Simulation summary

Task: estimate the r2SCAN+rVV10 result for Pnma YF3(010) on F-43m GaSb(110).
Answer: work of separation 0.278 J/m², shortest distance across 2.93 Å and interface dipole 0.114 eV

Task: estimate the r2SCAN+rVV10 with HSE06 band edges result for the TiRu(110)/Cu2MgSiSe4(010) contact (remark: this method failed a lab check: a barrier's change between two metals on one substrate).
Answer: electron barrier 1.24 eV and hole barrier 0.873 eV

Q: What does r2SCAN+rVV10 give for a HfC(100)/CuAlTe2(001) junction?
A: The shortest distance across is 2.35 Å.

Q: What does r2SCAN+rVV10 give for an Ir(111)/ZrH2(101) junction, lattice match 2?
A: The work of separation is 4.04 J/m², the shortest distance across is 1.76 Å and the contact potential is 1.82 eV.

Task: estimate the r2SCAN+rVV10 result for a NbRh3(100)/Si(100) junction.
Answer: shortest distance across 2.33 Å and interface dipole -0.543 eV

Q: What does r2SCAN+rVV10 give for the 2D heterostructure phosphorene/ZrS3?
A: The binding energy is 17.1 meV/Å², the spacing is 3.45 Å and the interface dipole is 0.0987 eV.

Q: What does r2SCAN with HSE06 band edges give for the a-ZrO2–HfMn interface (remark: a learned potential made the glass; doubtful)?
A: The hole barrier is 4.15 eV.

Task: estimate the r2SCAN+rVV10 result for a Ni3Si(110)/HfTe2(0001) junction.
Answer: work of separation 1.74 J/m², shortest distance across 2.42 Å and contact potential -0.425 eV

Q: What does r2SCAN meta-GGA give for Hf3Sn on amorphous ZrO2 (remark: a learned potential made the glass)?
A: The work function of the parted electrode is 3.58 eV and the unrelaxed work of separation is 3.19 J/m².

Q: What does r2SCAN+rVV10 give for YAlO3(001) covered by CuZn(110)?
A: The spacing is 1.97 Å.

Task: estimate the r2SCAN+rVV10 result for a Ta3AlC2(0001)/WP2(010) junction.
Answer: work of separation 3.38 J/m², shortest distance across 2.35 Å and contact potential 0.0506 eV

Task: estimate the r2SCAN+rVV10 with HSE06 band edges result for the SnS2(0001)/CaMg2N2(0001) interface.
Answer: valence offset (film less substrate) -1.75 eV and conduction offset (film less substrate) -2.78 eV

Q: What does r2SCAN meta-GGA give for the (211) surface plane of D03 GaFe3?
A: The work function is 4.2 eV.

Task: estimate the a dielectric-dependent hybrid + spin-orbit coupling result for a β-Ga2O3/β-In0.25Al0.75GaO3 heterostructure, (001) orientation, at the in-plane lattice constant of β-In0.25Al0.75GaO3.
Answer: electron barrier from the first layer into the second 0.428 eV, computed first layer's gap 5.04 eV and computed second layer's gap 5.50 eV

Q: What does r2SCAN+rVV10 give for an In(110)/Hf2Ge(211) junction?
A: The work of separation is 2.17 J/m², the shortest distance across is 2.77 Å and the contact potential is -0.169 eV.

Task: estimate the r2SCAN+rVV10 with HSE06 band edges result for the cubic GaN(100)/MgO(100) interface.
Answer: valence offset (film less substrate) 1.67 eV and conduction offset (film less substrate) -2.02 eV
In experiments on the interface of GaN with MgO, the valence band offset is 1.1 eV (GaN's edge is the higher, plasma-enhanced MBE film, XPS) and the conduction band offset is 3.2 eV (MgO's edge is the higher, MBE film, XPS).

Task: estimate the r2SCAN+rVV10 result for an Al(100)/AgGaSe2(110) junction.
Answer: shortest distance across 2.45 Å and interface dipole -0.466 eV

Task: estimate the r2SCAN+rVV10 result for a HfTe2(0001)/Cu(111) junction.
Answer: work of separation 1.04 J/m², shortest distance across 2.55 Å and contact potential -0.169 eV

Task: estimate the r2SCAN+rVV10 result for an IrSi(011)/Ni2Si(100) junction.
Answer: work of separation 3.40 J/m², shortest distance across 2.20 Å and contact potential 0.308 eV

Task: estimate the r2SCAN+rVV10 result for a Tc(0001)/Zn2PN3(100) junction (remark: this method failed a lab check: work of separation).
Answer: work of separation 2.32 J/m²

Q: What does r2SCAN meta-GGA give for Cd3Te2S (space group Cc)?
A: The net magnetic moment is 0.0 μB per atom.

Q: What does HSE06 + spin-orbit coupling give for a Ga0.625In0.375As/InP0.4375As0.5625 heterostructure, (001) orientation, at the in-plane lattice constant of InP?
A: The electron barrier from the first layer into the second is 0.0352 eV, the hole barrier from the first layer into the second is 0.130 eV, the computed first layer's gap is 0.602 eV and the computed second layer's gap is 0.767 eV.

Q: What does HSE06 with r2SCAN's spin-orbit shift give for the 2D heterostructure LaOBr/HgI2?
A: The computed lower sheet's gap is 2.56 eV and the computed upper sheet's gap is 5.54 eV.

Q: What does HSE06 + spin-orbit coupling give for a GaSb/Al0.75Ga0.25As0.4375Sb0.5625 heterostructure, (001) orientation, at the in-plane lattice constant of GaSb?
A: The electron barrier from the first layer into the second is 0.164 eV, the hole barrier from the first layer into the second is 0.464 eV, the computed first layer's gap is 0.589 eV and the computed second layer's gap is 1.22 eV.

Task: estimate the r2SCAN+rVV10 with HSE06 band edges result for the Rh(100)/PdS2(001) contact (remark: this method failed a lab check: a barrier's change between two metals on one substrate).
Answer: electron barrier 0.345 eV and hole barrier 0.560 eV

Q: What does r2SCAN+rVV10 with HSE06 band edges give for the Ti2O3(01-12)/ScAl3N4(010) [wurtzite (11-20)] contact (remark: this method failed a lab check: a barrier's change between two metals on one substrate)?
A: The electron barrier is 1.51 eV and the hole barrier is 3.53 eV.

Task: estimate the r2SCAN with HSE06's edges result for Er2MgSi2 (space group P4/mbm) (remark: 4f levels left out).
Answer: Schottky barrier for electrons against GaN(10−10) by r2SCAN with HSE06's edges 1.54 eV and Schottky barrier for holes against GaN(10−10) by r2SCAN with HSE06's edges 1.66 eV

Task: estimate the r2SCAN+rVV10 with HSE06 band edges result for W(110) on NaF(110) (rock salt structure).
Answer: electron barrier 2.70 eV

Task: estimate the r2SCAN+rVV10 result for P4/nmm NdOBr(001) on F-43m ScAuSn(100).
Answer: work of separation 0.292 J/m², shortest distance across 3.08 Å and interface dipole -0.474 eV

Q: What does r2SCAN+rVV10 give for a ScS(100)/Au(111) junction, lattice match 3?
A: The work of separation is 1.67 J/m², the shortest distance across is 2.68 Å and the contact potential is -2.49 eV.

Task: estimate the r2SCAN+rVV10 with HSE06 band edges result for the As2Te3(001)/V2O5(001) interface.
Answer: valence offset (film less substrate) 2.51 eV and conduction offset (film less substrate) 0.346 eV

Q: What does r2SCAN+rVV10 with HSE06 band edges give for the Nb3Si(110)/B6P(10-11) contact (remark: this method failed a lab check: a barrier's change between two metals on one substrate)?
A: The electron barrier is 1.11 eV and the hole barrier is 2.10 eV.